With r2SCAN, we obtain for TiIr$_{4}$Ga$_{3}$ (Pmma) a L* value of 75, an a* value of 4, a b* (CIELAB color) of 3 and a CIELAB chroma of 5. With r2SCAN, we obtain for Rh$_{5}$Ge$_{3}$ (Pbam) a L* value of 80, an a* value of 0.00, a b* (CIELAB color) of 3 and a CIELAB chroma of 3. Calculations on Ba$_{2}$Ag$_{4}$Zn$_{3}$Sn (P-4m2) with r2SCAN yield a L* value of 88, an a* value of -2, a b* (CIELAB color) of 2 and a CIELAB chroma of 3. Calculations on Hf$_{3}$CoB$_{7}$ (Cmcm) with r2SCAN yield a L* value of 75, an a* value of 0.00, a b* (CIELAB color) of 5 and a CIELAB chroma of 5.